First-principles data

Compound & Symmetry & Theory & Magnetic moment per atom [μ_B/atom] \\
\hline
BeTaBO$_5$ & P4/nmm, no. 129 & r2SCAN meta-GGA & 0.00 \\
ScGe$_3$ & Cmcm, no. 63 & r2SCAN meta-GGA & 0.00 \\
Ti2TaNb4 & R-3m & r2SCAN meta-GGA & 0.22 \\
Ti$_5$Cd$_4$C$_3$ & R-3m, no. 166 & r2SCAN meta-GGA & 0.00 \\
hafnium pyrophosphate & P2$_1$, no. 4 & r2SCAN meta-GGA & 0.00 \\
MgGa$_2$GeN$_4$ & I-42m, no. 121 & r2SCAN meta-GGA & 0.00 \\
melilite-type Na$_2$LiBe$_2$F$_7$ & - & r2SCAN meta-GGA & 0.00 \\
CsSr2LaNi8P8 & P4/nmm & r2SCAN meta-GGA & 0.00 \\